Computed values

formula, space group, system, method, remark, (A_∥ − A_iso)/2 for ¹⁰⁷Ag [MHz]
rutile SnO2, P42/mnm, "Ag replacing Sn, charge -1, spin 1, about D2h symmetry, nucleus: Ag with 6 O at 2.12 to 2.14 Å, part of the defect and with the most spin", DD-PBE0 on HSE06 geometries, "transition-metal guests' couplings missed their lab check; the orbital term is left out, and may be large", 2.96